First-principles data

crystal; case; method; remark; intensity-weighted mean harmonic frequency [cm⁻¹]
α-cristobalite SiO2(101) with 4.9 single silanols per nm²; "band of the antisymmetric Si-Cl stretch of Cl bonded to Si (mixed with the skeletal bend at Si bonded to three Cl and O; 3 modes per cell) at the reacting site after the step Hf-O-H* + SiCl4 → Hf-O-SiCl3* + HCl (earlier: HfCl4 binds at O-H and loses Cl as HCl, then H2O replaces the grafted group's Cl with OH, releasing HCl (three times)), 1.6 nm² cell"; PBEsol; "such values missed their lab check in r2SCAN+rVV10; another conformer than in r2SCAN+rVV10; the product may have lower forms"; 612